DFT results

ZrMoO$_{4}$ (#141), (110) facet, 8.8 Å thick by PBEsol → magnetization M 0.33 μB/atom
Li$_{3}$NdBi$_{2}$ (#164), (10$\bar{1}$0) facet, 4.0 Å thick by PBEsol → magnetization M 0.56 μB/atom
EuAgSeF, (101) thin film, approximately 11 Å thick, with S on the outermost Se sites by HSE12s → magnetization M 1.75 μB/atom
MnBeSe$_{2}$ (#115) by PBEsol → magnetization M 1.25 μB/atom
Mn$_{3}$WFe$_{2}$B$_{4}$ (#38) by r²SCAN → magnetization M 1.03 μB/atom
Co3NiO8 (R-3m) by r2SCAN-L → magnetization M 0.25 μB/atom
NpS (#225) by MS-PBEl → magnetization M 2.02 μB/atom
Ru$_{2}$Ir$_{3}$Co$_{2}$ (#12), (100) facet, 13.0 Å thick by PBEsol → magnetization M 0.38 μB/atom
Fe$_{4}$Pd$_{4}$Ni$_{5}$ (#87), (100) facet, 4.7 Å thick by PBEsol → magnetization M 1.33 μB/atom
CoPtNi$_{3}$ (#107), (110) facet, 5.5 Å thick by r²SCAN → magnetization M 0.96 μB/atom
FePt$_{3}$Ni$_{4}$ (#71) by PBEsol → magnetization M 0.86 μB/atom
H$_{2}$CoO$_{2}$ (#164), two-dimensional crystal, layer count 3 by r²SCAN → magnetization M 0.60 μB/atom
ScCoFeGe$_{2}$ (#119), (100) facet, 7.7 Å thick by EV93 → magnetization M 0.43 μB/atom
PdCrO$_{4}$ (#65) by PBEsol → magnetization M 0.24 μB/atom
NaErCl$_{4}$ (#13) by mBEEF → magnetization M 0.50 μB/atom
TiVO$_{4}$ (#51), (110) facet, 5.3 Å thick by HISS → magnetization M 0.17 μB/atom